m-hafnia, pair made of a Si dopant on a Hf site and a C dopant on an O site, charge +3, at a 3-fold site of O, C1 symmetry, local vibrational mode: the 2nd highest of 2, mainly a stretch of O-C
functional: RPBE at r2SCAN's lattice
remark: its lab check passed, but had no case like this
harmonic vibrational wavenumber: 1057 cm-1

β-Si3N4(0001) covered with NH2 (6.0 nm⁻²) and NH (6.0 nm⁻²), gain peak (mostly the N-H stretch of hydrogen-bonded NH bonded to two Si) in the infrared difference spectrum (after less before, reacting groups only, field normal to the surface, 20 cm-1 line width) of the step N-H* + SiMe2(NMe2)2 → N-SiMe(NMe2)2* + CH4, slab model with a cell area of 1.5 nm²
functional: r2SCAN+rVV10
remark: such values missed their lab check in r2SCAN+rVV10; the product may have lower forms
ω_harm: 3344 cm-1

H-terminated Si(001)-(2×1), band of the rock of SiH2 bonded to two Si (mixed with the rock of GeH2 bonded to two Si; one mode per cell) at the reacting site before the step H* + H* → H2(g) (with one atom from each of two neighbouring top atoms that aren't dimerised (SiH-H and GeH-H); each site atom also has an outer H), slab model with a cell area of 2.4 nm²
functional: r2SCAN+rVV10
remark: less sure, as it couples to atoms that were held
ω_harm: 412 cm-1
harmonic frequency with H replaced by D: 312 cm-1

gaseous MnO2F⁻, quartet, anion of: fluorodioxomanganese
functional: ωB97X-D3(BJ)
remark: a ground state's spin is unsure
harm. freq. (mode 1/6, ascending): 202 cm-1
harm. freq. (mode 2/6, ascending): 226 cm-1
harm. freq. (mode 3/6, ascending): 314 cm-1
harm. freq. (mode 4/6, ascending): 598 cm-1
harm. freq. (mode 5/6, ascending): 960 cm-1
harm. freq. (mode 6/6, ascending): 968 cm-1

β-gallium(III) oxide (C2/m), pair made of H at an interstitial site and a Ca dopant on a Ga site, charge 0, at a 6-fold site of Ga, C1 symmetry, local vibrational mode: the highest of 3, mainly a stretch of O-H
functional: PBEsol at r2SCAN's lattice
remark: rough, as the stretch pulls hard on its neighbours
harmonic mode frequency ω (80-site supercell, Brillouin zone sampled at one point): 2565 cm-1

gaseous AsH2Cl, name: chloroarsine
functional: ωB97X-D3(BJ)
harm. freq. (mode 1/6, ascending): 423 cm-1
harm. freq. (mode 2/6, ascending): 768 cm-1
harm. freq. (mode 3/6, ascending): 788 cm-1
harm. freq. (mode 4/6, ascending): 1022 cm-1
harm. freq. (mode 5/6, ascending): 2248 cm-1
harm. freq. (mode 6/6, ascending): 2257 cm-1

4H-SiC (P63mc), Ga on Si's site next to interstitial C, 4H polytype, charge +1, Cs symmetry, local vibrational mode: the only one, mainly a stretch of C-C
functional: RPBE at r2SCAN's lattice
harmonic vibrational wavenumber: 1810 cm-1

gaseous AlCl(OH), name: chloro(hydroxo)aluminium
functional: ωB97X-D3(BJ)
harm. freq. (mode 1/6, ascending): 193 cm-1
harm. freq. (mode 2/6, ascending): 338 cm-1
harm. freq. (mode 3/6, ascending): 504 cm-1
harm. freq. (mode 4/6, ascending): 611 cm-1
harm. freq. (mode 5/6, ascending): 854 cm-1
harm. freq. (mode 6/6, ascending): 3956 cm-1

dimerized Ge(100)-(2×1) slab with one Ge–OH and one Ge–H bond per dimer (all Ge–OH on the same side of the row), gain peak (mostly the twist of CH2 bonded to C and N) in the infrared difference spectrum (after less before, reacting groups only, field normal to the surface, 20 cm-1 line width) of the step O-H* + Hf(NEtMe)4 → O-Hf(NEtMe)3* + HNEtMe, slab model with a cell area of 1.3 nm²
functional: r2SCAN+rVV10
remark: the product may have lower forms
ω_harm: 1332 cm-1

zinc-blende GaP (F-43m), Zn on Ga's site next to interstitial H, charge 0, C3v symmetry, local vibrational mode: the 3rd highest of 4, 2-fold degenerate, in a phonon gap
functional: DFT-r2SCAN
remark: its lab check passed, but had no case like this; less sure, as it changed much in a smaller cell
harmonic vibrational wavenumber: 320 cm-1

α-cristobalite SiO2(101) with 4.9 single silanols per nm², band of the antisymmetric C-H stretch of CH3 bonded to N (the 2nd highest in wavenumber of 3 such; one mode per cell) at the reacting site after the step O-H* + Mo(NtBu)2(NMe2)2 → O-Mo(NtBu)2(NMe2)* + HNMe2, 1.6 nm² cell
functional: r2SCAN+rVV10
remark: such values missed their lab check in r2SCAN+rVV10; the product may have lower forms
ω_harm: 3079 cm-1
ν_anh (Morse estimate): 2944 cm-1
harmonic frequency with H replaced by D: 2281 cm-1

gaseous CClBr⁻, doublet, anion of: bromochloromethylene
functional: ωB97X-D3(BJ)
harm. freq. (mode 1/3, ascending): 201 cm-1
harm. freq. (mode 2/3, ascending): 445 cm-1
harm. freq. (mode 3/3, ascending): 564 cm-1

cubic aluminum arsenide, pair made of H at an interstitial site and an O dopant on an As site, charge 0, Cs symmetry, local vibrational mode: the 3rd highest of 10 found about its light atoms, a bend or wag of H across its bonds to Al and Al
functional: DFT-r2SCAN
remark: further local modes may be missing
harmonic vibrational wavenumber: 627 cm-1
harmonic mode frequency ω (64-site supercell, Brillouin zone sampled at one point): 625 cm-1
harmonic frequency ω with the defect oxygen atom labeled as ¹⁸O instead of ¹⁶O: 624 cm-1

2H-MoS2 (P63/mmc), O on S's site next to interstitial H, 2H polytype, at the measured lattice, charge +1, C3v symmetry, local vibrational mode: the highest of 3, mainly a stretch of O-H
functional: DFT-r2SCAN
harmonic vibrational wavenumber: 3611 cm-1
harmonic LVM frequency ω after D-for-H substitution at the defect: 2630 cm-1
harmonic frequency ω with the defect oxygen atom labeled as ¹⁸O instead of ¹⁶O: 3599 cm-1

hydroxylated monoclinic ZrO2(-111), with 4.5 bridging OH per nm², band of the bend of OH bonded to two Zr (the lower in wavenumber of 2 such; one mode per cell) at the reacting site before the step O-H* + MoO2Cl2 → O-MoO2Cl* + HCl, 1.3 nm² cell
functional: r2SCAN+rVV10
remark: such values missed their lab check in r2SCAN+rVV10
ω_harm: 710 cm-1
harmonic frequency with H replaced by D: 520 cm-1

gaseous SiH2Br⁻, singlet, anion of: bromosilyl radical
functional: ωB97X-D3(BJ)
harm. freq. (mode 1/6, ascending): 300 cm-1
harm. freq. (mode 2/6, ascending): 673 cm-1
harm. freq. (mode 3/6, ascending): 721 cm-1
harm. freq. (mode 4/6, ascending): 981 cm-1
harm. freq. (mode 5/6, ascending): 1966 cm-1
harm. freq. (mode 6/6, ascending): 1976 cm-1

bare molybdenum (110) substrate, band of the rock of CH3 bonded to C (mixed with the twist of CH2 bonded to C and S; the higher in wavenumber of 2 such; one mode per cell) at the reacting site after the step EtSH → SEt* + H* (EtSH dissociates at a bond to H), slab model with a cell area of 1.1 nm²
functional: DFT-PBEsol
remark: such values missed their lab check in r2SCAN+rVV10; the product may have lower forms
ω_harm: 1193 cm-1

hydroxylated α-Al2O3(0001) slab bearing 15.3 bridging OH per square nanometer of surface, band of the O-H stretch of hydrogen-bonded OH bonded to two Al (one mode per cell) at the reacting site after the step O-H* + MoOCl4 → O-MoOCl3* + HCl, slab model with a cell area of 1.4 nm²
functional: r2SCAN+rVV10
remark: such values missed their lab check in r2SCAN+rVV10; the product may have lower forms
ω_harm: 3725 cm-1
harmonic frequency with H replaced by D: 2712 cm-1

c-indium(III) oxide, N at an interstitial site, charge +2, C1 symmetry, local vibrational mode: the 3rd highest of 3, mostly of atoms other than the defect's N
functional: DFT-r2SCAN
remark: its lab check passed, but had no case like this
harmonic vibrational wavenumber: 741 cm-1
localised-mode wavenumber in the harmonic approximation for ¹⁵N rather than ¹⁴N on the defect's N site: 739 cm-1

gaseous AlO2, name: aluminium dioxide
functional: ωB97X-D3(BJ)
harm. freq. (mode 1/4, ascending): 194 cm-1
harm. freq. (mode 2/4, ascending): 214 cm-1
harm. freq. (mode 3/4, ascending): 709 cm-1
harm. freq. (mode 4/4, ascending): 1155 cm-1

cubic yttria, Si dopant on an Y site, charge -1, C1 symmetry, local vibrational mode: the 2nd highest of 3, mainly a stretch of O-Si
functional: HSE06 at r2SCAN's lattice
remark: its lab check passed, but had no case like this
harmonic vibrational wavenumber: 765 cm-1

gaseous InHBr⁻, singlet, anion of: bromohydridoindium
functional: ωB97X-D3(BJ)
harm. freq. (mode 1/3, ascending): 162 cm-1
harm. freq. (mode 2/3, ascending): 482 cm-1
harm. freq. (mode 3/3, ascending): 1286 cm-1

gaseous RuOCl2⁻, doublet, anion of: dichlorooxoruthenium
functional: ωB97X-D3(BJ)
harm. freq. (mode 1/6, ascending): 91 cm-1
harm. freq. (mode 2/6, ascending): 110 cm-1
harm. freq. (mode 3/6, ascending): 188 cm-1
harm. freq. (mode 4/6, ascending): 322 cm-1
harm. freq. (mode 5/6, ascending): 368 cm-1
harm. freq. (mode 6/6, ascending): 1056 cm-1

hexagonal gallium(III) nitride, pair made of H at an interstitial site and a Li dopant on a Ga site, charge -1, C3v symmetry, local vibrational mode: the 2nd highest of 6, a bend or wag of H across its bond to N, 2-fold degenerate
functional: HSE06 at r2SCAN's lattice
harmonic vibrational wavenumber: 845 cm-1

gaseous BHFCl⁻, doublet, anion of: chlorofluoroborane
functional: ωB97X-D3(BJ)
remark: the ion is at best metastable
harm. freq. (mode 1/6, ascending): 317 cm-1
harm. freq. (mode 2/6, ascending): 551 cm-1
harm. freq. (mode 3/6, ascending): 814 cm-1
harm. freq. (mode 4/6, ascending): 989 cm-1
harm. freq. (mode 5/6, ascending): 1045 cm-1
harm. freq. (mode 6/6, ascending): 2433 cm-1

bare copper (111) substrate, band of the C-C stretch of CH3 bonded to C (mixed with the rock of CH3 bonded to C; skeletal bend at S bonded to C and two Cu; one mode per cell) at the reacting site after the step EtSH → SEt* + H* (EtSH dissociates at a bond to H), slab model with a cell area of 0.9 nm²
functional: DFT-PBEsol
remark: such values missed their lab check in r2SCAN+rVV10; the product may have lower forms
ω_harm: 1044 cm-1

zinc-blende SiGe, O at an interstitial site, an ordered alloy, charge 0, Cs symmetry, local vibrational mode: the 2nd highest of 2
functional: PBEsol at r2SCAN's lattice
harmonic mode frequency ω (64-site supercell, Brillouin zone sampled at one point): 482 cm-1

gaseous GaOF⁻, doublet, anion of: fluorooxogallium
functional: ωB97X-D3(BJ)
harm. freq. (mode 1/3, ascending): 189 cm-1
harm. freq. (mode 2/3, ascending): 505 cm-1
harm. freq. (mode 3/3, ascending): 755 cm-1